{"compound": "WMoTe4", "space_group": "Pmn21", "method": "PBE+D3(BJ)", "DOS near EF (about ±0.4 eV) [states/eV per atom]": 0.327}
{"compound": "Bi-I", "method": "revTPSS", "remark": "doubtful", "DOS near EF (about ±0.4 eV) [states/eV per atom]": 0.191}
{"compound": "Mo3VS2Te6", "space_group": "Pmm2", "system": "+1.5% equibiaxial strain in (010)", "method": "rev-vdW-DF2", "DOS near EF (about ±0.4 eV) [states/eV per atom]": 0.361, "average in-plane stress (σxx + σyy)/2 (tensile > 0) [GPa]": 2.116}
{"compound": "Pt5Pd2NiSi8", "space_group": "Pm", "system": "uniaxially strained by -1.2% along [010]", "method": "DFT-PBE", "DOS near EF (about ±0.4 eV) [states/eV per atom]": 0.285, "energy relative to the unstrained structure [meV atom⁻¹]": 0.939, "uniaxial stress (tension positive) [GPa]": -1.605}
{"compound": "FeGeSi", "space_group": "Ima2", "system": "spin-unpolarized", "method": "DFT-r2SCAN", "remark": "doubtful", "DOS near EF (about ±0.4 eV) [states/eV per atom]": 0.781}
{"compound": "WCo", "space_group": "Pm-3m", "system": "on the lattice of TaCo", "method": "LDA (VWN)", "DOS near EF (about ±0.4 eV) [states/eV per atom]": 1.629, "highest spin magnetic moment among all atomic sites [μB]": 1.013}
{"compound": "NiPtAg2Ru4", "space_group": "P4/mmm", "method": "DFT-PBE", "DOS near EF (about ±0.4 eV) [states/eV per atom]": 1.538}
{"compound": "SnPbSi4Ge6", "space_group": "Pm", "system": "-3% equibiaxial strain in (010)", "method": "RPBE+SOC", "DOS near EF (about ±0.4 eV) [states/eV per atom]": 0.055}
{"compound": "In6P2As3Sb", "space_group": "P3m1", "system": "+2% equibiaxial strain in (0001)", "method": "DFT-PBEsol", "DOS near EF (about ±0.4 eV) [states/eV per atom]": 0.470, "energy relative to the unstrained structure [meV atom⁻¹]": 5.798, "average in-plane stress (σxx + σyy)/2 (tensile > 0) [GPa]": 1.792}
{"compound": "Ti6Ni7Ga16", "space_group": "Fm-3m", "system": "under an applied pressure of 4.5 GPa", "method": "DFT-PBE", "DOS near EF (about ±0.4 eV) [states/eV per atom]": 0.423}
{"compound": "NbO2", "space_group": "C2/m", "method": "vdW-DF2", "DOS near EF (about ±0.4 eV) [states/eV per atom]": 0.342}
{"compound": "Hf5ZrC2N4", "space_group": "P-3m1", "method": "DFT-PBE", "DOS near EF (about ±0.4 eV) [states/eV per atom]": 0.268}
{"compound": "WMoTa2S8", "space_group": "P3m1", "method": "PBE+D3(BJ)", "DOS near EF (about ±0.4 eV) [states/eV per atom]": 0.316}
{"compound": "Ir2CoNi5Si8", "space_group": "Pm", "system": "+4.5% equibiaxial strain in (001)", "method": "DFT-r2SCAN", "DOS near EF (about ±0.4 eV) [states/eV per atom]": 0.320}
{"compound": "Ta3Al3C5", "space_group": "P63/mmc", "method": "DFT-PBEsol", "DOS near EF (about ±0.4 eV) [states/eV per atom]": 0.256}
{"compound": "Co2Ni3Si10", "space_group": "I4/mmm", "system": "-3% equibiaxial strain in (001)", "method": "optB88-vdW", "DOS near EF (about ±0.4 eV) [states/eV per atom]": 0.216}